ordered PbSi0.5Ge1.5 [Cm], uniaxial [001] strain of +1.2%; PBEsol; cell length a: 14.17 Å; cell length b: 4.248 Å; c: 6.152 Å; D_calc: 6.569 g/cc; mean NN distance: 2.527 Å; minimum first-shell distance around Ge: 2.412 Å
Ga3AlN2Sb2 [Pmm2]; PBEsol; heat of formation: -0.07 eV/atom
ordered Ge0.5Si0.5C [P3m1]; PW91; calculated E_gap: 1.35 eV
Be2C [Fm-3m]; PBEsol; cell length a: 4.316 Å; D_calc: 2.482 g/cc; mean NN distance: 1.869 Å; minimum first-shell distance around C: 1.869 Å; longest C–X distance (X = first-shell neighbor): 1.869 Å [expt.: a = 4.33 Å (CaF2 type), density 2.44 g/cm³ (ceramic, true specific gravity)]
EuMn4P12 [Im-3]; PBE+U; maximum local spin moment: 6.680 μ_B
Zr3Se2S4 [P-1], (001)-plane biaxial strain: +0.5%; TASK (remark: doubtful); conduction-band effective mass: 0.67 m_0
YZrNO2 [Pmma]; MACE-MPA-0 (machine-learned potential) (remark: without LO-TO splitting); highest Γ-point phonon frequency: 866 cm^-1
TaO2F [P4/mmm], uniaxial [001] strain of -1.2%; HSE06@PBE; calculated E_gap: 3.36 eV [expt.: unstrained TaO2F (Pm-3m): optical gap 4.1 eV (powder, diffuse reflectance)]
ordered Cd0.5Zn0.5Se [R3m], (0001)-plane biaxial strain: +1%; vdW-DF-cx; energy relative to the unstrained structure: 1.500 meV/atom; mean in-plane stress (negative in compression): 0.945 GPa
Pb5CdTe6 [C2/m], uniaxial [100] strain of -1%; PBEsol (remark: doubtful: the gap is so narrow that the bands may be inverted); conduction-band effective mass: 0.17 m_0
BAlAs2 [P3m1]; HSE03 (remark: doubtful: the step to a band edge, which was taken from another method's bands, may not hold here); calculated E_gap: 0.69 eV
InAl3N4 [C2/m]; PBEsol; average distance from the In site to its 3 nearest neighbors: 2.090 Å
Co3Fe [C2/m]; PBEsol; D_calc: 9.118 g/cc; mean NN distance: 2.440 Å; cell length a: 8.173 Å; cell length b: 2.472 Å; c: 4.260 Å; β (conventional cell): 100.1 deg
Pb2SnRuO6 [P4/mmm]; r2SCAN (remark: doubtful); mean density of states in a window of roughly ±0.2 eV centred on E_F: 0.199 states/eV per atom; maximum local spin moment: 1.438 μ_B
K2AuFeH6 [P4/mmm]; PET-OMat-S (machine-learned potential); G_H: 25.37 GPa; Hill Young's modulus E_H: 61.55 GPa; elastic stiffness constant C11: 104.8 GPa; elastic stiffness constant C12: 20.64 GPa; elastic stiffness constant C13: 16.59 GPa; elastic stiffness constant C33: 39.56 GPa
MnZrO3 [R3c]; LDA; heat of formation: -2.87 eV/atom